Calculated properties

| Crystal | Symmetry | Case | Method | Remark | ⁶⁷Zn A-tensor principal value closest to zero [MHz] | ⁶⁷Zn HFC tensor eigenvalue of intermediate magnitude [MHz] | Zinc-67 hyperfine interaction along the principal axis of strongest coupling [MHz] |
|---|---|---|---|---|---|---|---|
| InGaZnO4 | P2/m | Sn on Ga's site next to a vacancy of Zn, Ga and Zn ordered in rows, charge 0, spin 1/2, about C1 symmetry, nucleus: Zn with 4 O at 1.96 to 2.01 Å, 4.4 Å from the atom with the most spin | DFT-HSE06 | this charge is never the stable one; the isotropic part lacks core polarization | -1.74 | -2.55 | -3.13 |
| wurtzite ZnO | P63mc | vacancy of Zn, charge 0, spin 1, about Cs symmetry, nucleus: Zn with 4 O at 1.94 to 2.00 Å, 2.0 Å from the atom with the most spin, mean of 2 alike, the lower in isotropic coupling's size of 2 such | DFT-HSE06 | the isotropic part lacks core polarization | -7.72 | -8.47 | -10.5 |